Computed values

crystal & symmetry & case & theory & distance from the dopant's acceptor transition level to the nearer of the VBM and CBM [eV] \\
\hline
monoclinic CsAsSe₂ & C2/c & substitutional Ge on the As site & derived from HSE06, and from the study of a defect (r2SCAN, against HSE06's band edges, with one trapped carrier's self-interaction removed) & 1.16 \\
LiMg15Al2Te18 & P-1 & Na on Mg's site & derived from HSE06, and from the study of a defect (r2SCAN, against HSE06's band edges) & 1.37 \\
Cs2Sb2TeS3 & P-1 & Sn on Sb's site & derived from HSE06, and from the study of a defect (r2SCAN+rVV10, against HSE06's band edges, with one trapped carrier's self-interaction removed) & 0.95 \\
hexagonal Ba₃Ca₄H₁₂BrCl & P6̄ & substitutional Na on the Ca site & derived from HSE06, and from the study of a defect (r2SCAN, against HSE06's band edges) & 1.95 \\
orthorhombic silver aluminium oxide & Pna2₁ & substitutional Be on the Al site & derived from HSE06, and from the study of a defect (r2SCAN+rVV10, against HSE06's band edges) & 1.19 \\
monoclinic lead diselenite & P2₁/c & substitutional As on the Se site & derived from HSE06, and from the study of a defect (r2SCAN+rVV10, against HSE06's band edges, with one trapped carrier's self-interaction removed) & 1.41 \\
monoclinic ordered Hg₀.₅Zn₀.₅GeO₃ & C2/c & substitutional Ga on the Ge site & derived from HSE06, and from the study of a defect (r2SCAN, against HSE06's band edges, with one trapped carrier's self-interaction removed) & 1.01 \\